Computed values

Task: estimate the harmonic free energies on optB88-vdW//rev-vdW-DF2 result for AlF* on Rh(100) (1.16 nm² cell) (remark: not checked against measurements; rough, and ignores reactions; a lower bound, as no denser layer was counted).
Answer: equilibrium coverage (200 °C, under 10 Pa of AlF) 13.8 per nm², equilibrium coverage (300 °C, under 10 Pa of AlF) 13.8 per nm² and equilibrium coverage (400 °C, under 10 Pa of AlF) 13.8 per nm²